DFT results

[Meep, on r2SCAN with the gap of HSE06] Ga22O5Se23 (Cm, monoclinic), gap: HSE06, wavelength: 248, period: 100, width: 30, height: 150: WGP ER (λ = 248 nm) = 44.9 dB, wire-grid transmission for the passed polarisation at 248 nm = 38 %
[Meep, on r2SCAN with the gap of HSE06] Cs2MgZn2Te4 (Ibam, orthorhombic): WGP ER (λ = 248 nm) = 45.3 dB, wire-grid transmission for the passed polarisation at 248 nm = 39 %
[Meep, on r2SCAN with the gap of HSE06] Sr6Ca2MgTe9 (P-3m1, trigonal): WGP ER (λ = 248 nm) = 52.7 dB, wire-grid transmission for the passed polarisation at 248 nm = 42 %
[Meep, on r2SCAN+D4] Li2LuCu2Te4 (R-3m, rhombohedral): WGP ER (λ = 248 nm) = 58.6 dB, wire-grid transmission for the passed polarisation at 248 nm = 41 %
[Meep, on r2SCAN+D4 with the gap of HSE06] AgInTeSe (I212121, orthorhombic), gap: HSE06, wavelength: 248, period: 100, width: 30, height: 150: WGP ER (λ = 248 nm) = 49.9 dB, wire-grid transmission for the passed polarisation at 248 nm = 42 %
[Meep, on r2SCAN with the gap of HSE06] AuSiP (P63mc): WGP ER (λ = 248 nm) = 38.7 dB, wire-grid transmission for the passed polarisation at 248 nm = 44 %
[Meep, on r2SCAN+rVV10 with the gap of G₀W₀@r2SCAN] Li2BeSnTe4 (I-4, tetragonal), gap: G0W0, wavelength: 248, period: 100, width: 30, height: 150: WGP ER (λ = 248 nm) = 43.4 dB, wire-grid transmission for the passed polarisation at 248 nm = 39 %
[Meep, on r2SCAN] Bi3Rh3O11 (P-3m1, trigonal): WGP ER (λ = 248 nm) = 40.9 dB, wire-grid transmission for the passed polarisation at 248 nm = 42 %
[Meep, on r2SCAN] MgRh3Al2 (P4/mmm, tetragonal): WGP ER (λ = 248 nm) = 18.9 dB, wire-grid transmission for the passed polarisation at 248 nm = 45 %
[Meep, on r2SCAN] BaOs4B4 (P42/n, tetragonal): WGP ER (λ = 248 nm) = 31.4 dB, wire-grid transmission for the passed polarisation at 248 nm = 47 %
[Meep, on r2SCAN+rVV10 with the gap of HSE06] PbNb2O6 (lead metaniobate) (Amm2, orthorhombic): WGP ER (λ = 248 nm) = 26.4 dB, wire-grid transmission for the passed polarisation at 248 nm = 30 %
[Meep, on r2SCAN+rVV10] La4Ru2Cl (R-3m): WGP ER (λ = 248 nm) = 20.7 dB, wire-grid transmission for the passed polarisation at 248 nm = 44 %
[Meep, on r2SCAN with the gap of G₀W₀@r2SCAN] Pd2ZrS4 (I41/a, tetragonal), gap: G0W0, wavelength: 248, period: 100, width: 30, height: 150: WGP ER (λ = 248 nm) = 39.3 dB, wire-grid transmission for the passed polarisation at 248 nm = 42 %
[an index that was given by hand] ZnV2O6 (Pbcn), gap: HSE06, wavelength: 248, period: 100, width: 30, height: 150 (remark: with an index that was given by hand): WGP ER (λ = 248 nm) = 62.9 dB, wire-grid transmission for the passed polarisation at 248 nm = 41 %, Re(ñ) of the film at 248 nm = 2.78, film extinction coefficient at 248 nm = 1.62
[Meep, on r2SCAN with the gap of G₀W₀@r2SCAN] Sn6SiO8 (F-43m, cubic), gap: G0W0, wavelength: 248, period: 100, width: 30, height: 150: WGP ER (λ = 248 nm) = 26.4 dB, wire-grid transmission for the passed polarisation at 248 nm = 45 %
[Meep, on r2SCAN] MgNb2N3 (P63/mcm, hexagonal): WGP ER (λ = 248 nm) = 51.6 dB, wire-grid transmission for the passed polarisation at 248 nm = 41 %
[Meep, on r2SCAN+rVV10] Ir4Bi3Sb2S3 (R3, rhombohedral): WGP ER (λ = 248 nm) = 34.5 dB, wire-grid transmission for the passed polarisation at 248 nm = 46 %
[an index that was given by hand] delafossite CuCoO2 (R-3m, rhombohedral), gap: HSE06, wavelength: 248, period: 100, width: 30, height: 150 (remark: with an index that was given by hand): WGP ER (λ = 248 nm) = 52.3 dB, wire-grid transmission for the passed polarisation at 248 nm = 41 %, Re(ñ) of the film at 248 nm = 2.82, film extinction coefficient at 248 nm = 1.53
[Meep, on r2SCAN with the gap of HSE06] LiSr2ReO6 (I4/m, tetragonal): WGP ER (λ = 248 nm) = 28.6 dB, wire-grid transmission for the passed polarisation at 248 nm = 45 %
[Meep, on r2SCAN+U with the gap of HSE06] ordered W0.5Mo0.5O3 (R3, rhombohedral): WGP ER (λ = 248 nm) = 44.6 dB, wire-grid transmission for the passed polarisation at 248 nm = 34 %
[an index that was given by hand] BaIr2B2 (Fddd, orthorhombic), gap: HSE06, wavelength: 248, period: 100, width: 30, height: 150 (remark: with an index that was given by hand): WGP ER (λ = 248 nm) = 31.2 dB, wire-grid transmission for the passed polarisation at 248 nm = 45 %, Re(ñ) of the film at 248 nm = 2.30, film extinction coefficient at 248 nm = 1.55
[Meep, on r2SCAN+U with the gap of HSE06] Sc3MoO6 (R-3): WGP ER (λ = 248 nm) = 3.8 dB, wire-grid transmission for the passed polarisation at 248 nm = 87 %
[Meep, on r2SCAN with the gap of HSE06] VMoO5F (P21, monoclinic), gap: HSE06, wavelength: 248, period: 100, width: 30, height: 150: WGP ER (λ = 248 nm) = 40.6 dB, wire-grid transmission for the passed polarisation at 248 nm = 39 %
[Meep, on r2SCAN+U with the gap of HSE06] Ti6IrNbO16 (C2, monoclinic): WGP ER (λ = 248 nm) = 37.0 dB, wire-grid transmission for the passed polarisation at 248 nm = 38 %